- hexagonal Ba2Sr3InGa5 [P-6m2], substitutional yttrium on the strontium site (Y_Sr) (14-fold site), on 1 of 12 sublattice sites: r²SCAN+SOC (remark: doubtful: it includes the strain energy of another functional's geometry) energy of substitution 0.09 eV
- orthorhombic LaInO3 [Pnma], Re substituting for In, 25% Re: mBJ total magnetic moment per cell 2 μB, max. atomic spin moment ms 1.792 μB
- Co7Cu [R-3m], Fe substituting for Co (site 4 of 4), 14.3% Fe: vdW-DF-cx N(E) within ~0.4 eV of EF 1.107 states/eV per atom, spin polarisation near the Fermi level -59.46 %, total magnetic moment per cell 12.03 μB, max. atomic spin moment ms 2.343 μB
- tetragonal TiMo5Al2 [P-4m2]: PBEsol elastic stiffness coefficient c33 399.1 GPa, elastic stiffness coefficient c44 97.42 GPa, Poisson's ratio from the Hill-averaged bulk and shear moduli 0.275
- LiAl5S4Se4 [P-42m]: PBEsol volume 22.3 Å³ per atom
- tetragonal SrMg4La5 [P4/mmm]: r²SCAN+SOC N(E) within ~0.4 eV of EF 1.108 states/eV per atom
- tetragonal ordered Si0.5Ge0.1Sn0.4 [I-4m2], substitutional phosphorus on the silicon site (P_Si) (site 3 of 3), on 1 of 15 sublattice sites: TM (remark: doubtful: it includes the strain energy of another functional's geometry) energy of substitution 0.28 eV
- CsCrTe2 [C2/m]: r²SCAN Debye temperature from elastic wave velocities 199.4 K
- orthorhombic Cr3FeB2 [Fmm2]: r²SCAN (remark: doubtful) net magnetization 0.20 μB/atom
- rhombohedral barium hexafluoroplumbate (BaPbF6) [R-3], (11-20) surface, 7.4 Å thin film: r²SCAN calculated bandgap 4.12 eV
- monoclinic PdIn [C2/m], substitutional mercury on the indium site (Hg_In) (next to 5 In and 6 Pd), on 1 of 15 sublattice sites: GAM N(E) within ~0.4 eV of EF 0.383 states/eV per atom
- monoclinic Zr3FeSi3 [C2/m]: AM05 N(E) within ~0.4 eV of EF 0.552 states/eV per atom
- orthorhombic Co2Ni2GeSi3 [Fmm2], (110) surface, 4.4 Å thin film: HSE06 N(E) within ~0.2 eV of EF 0.190 states/eV per atom, max. atomic spin moment ms 1.550 μB
- monoclinic Ga2Al2PSb3 [Cm], (010) surface, 10.5 Å thin film: r²SCAN E_vac − E_CBM 4.22 eV
- monoclinic Ca3Ga4Si2 [C2/m], (110) surface, 7.8 Å thin film: r²SCAN+D3(BJ)-ATM γ_surf 1.26 J/m^2
- orthorhombic Zr3CoNiSi3 [Amm2], substitutional iron on the nickel site (Fe_Ni), on 1 of 6 sublattice sites: r²SCAN N(E) within ~0.4 eV of EF 0.677 states/eV per atom